| Formula | Space group | System | Method | Remark | ΔE vs. Amm2 order [meV atom⁻¹] |
|---|---|---|---|---|---|
| FeCoB2 | #11 | P21/m atomic arrangement with 60% mixed pairs | RPA@PBEsol | doubtful: it includes the strain energy of another functional's geometry | 22.87 |
| Ta3NbRu2 | #1 | - | MACE-MPA-0 (machine-learned potential) | - | -0.538 |
| CdHg3S2TeSe | Imm2 | Imm2 order with 50% unlike pairs | r²SCAN | - | -7.229 |
| In3GaP2As2 | #5 | - | OFR2 | doubtful: it includes the strain energy of another functional's geometry | 0.331 |
| La3Ag2NiGa2Sn | #44 | - | LDA | doubtful: it includes the strain energy of another functional's geometry | 4.614 |
| GaSc2N3 | #63 | Cmcm atomic arrangement with 22% mixed pairs | PET-MAD-S 1.6 (machine-learned potential) | - | -14.71 |
| Mn2Ga2AlIn | #25 | Pmm2 atomic arrangement with 0% mixed pairs | HSE06 | doubtful: it includes the strain energy of another functional's geometry | 2.902 |
| WMoRuCo5 | #1 | - | HISS | doubtful: it includes the strain energy of another functional's geometry | -2.230 |
| Sc2InGaN4 | #6 | - | HSE06 | - | -13.12 |
| GeSn3TeSe3 | #71 | - | PET-OMAD-S (machine-learned potential) | doubtful: the cells may differ in a second way, such as a distortion that only some of them made, so their differences needn't come from the stated change | 0.418 |
| Cd2Hg2SeTe3 | #1 | - | TM | doubtful: it includes the strain energy of another functional's geometry | 3.199 |
| GaAl3P2As2 | C2 | - | SevenNet-l3i5 (machine-learned potential) | - | 0.294 |
| Fe5PtPdNi | #71 | - | GAM | doubtful: it includes the strain energy of another functional's geometry | 0.093 |
| Y2FeCoGe4 | #1 | - | r2SCAN+rVV10 | doubtful: it includes the strain energy of another functional's geometry | -18.14 |
| Ru4PtNi | #8 | Cm atomic arrangement with 50% mixed pairs | HSE06 | doubtful: it includes the strain energy of another functional's geometry | 1.414 |
| Yb3Ag2HgGe3 | Imm2 | - | MS-PBEl | doubtful: it includes the strain energy of another functional's geometry | 0.973 |
| PbSnTe2 | #1 | - | HSE06 | doubtful: it includes the strain energy of another functional's geometry | -0.402 |
| Sc2ZrNiCu2Ga3 | #44 | - | HSE06 | doubtful: it includes the strain energy of another functional's geometry | -1.187 |
| KTlInF7 | #71 | Imm2 atomic arrangement with 100% mixed pairs | B1WC | doubtful: it includes the strain energy of another functional's geometry | -2.699 |
| SrPtSbAs | #8 | - | r²SCAN | doubtful: it includes the strain energy of another functional's geometry | -1.106 |
| Ta2V2CrRh | #8 | - | HSE06 | doubtful: it includes the strain energy of another functional's geometry | 18.51 |
| Sr3Pd3Ga2Sn | #8 | - | SevenNet-l3i5 (machine-learned potential) | - | 1.492 |
| La3Rh2ZnGa2 | #44 | - | HSE12s | doubtful: it includes the strain energy of another functional's geometry | 0.499 |
| HfZr2Pt2NiAl3 | #8 | - | GGA-PBEsol | doubtful: the cells may differ in a second way, such as a distortion that only some of them made, so their differences needn't come from the stated change | -11.30 |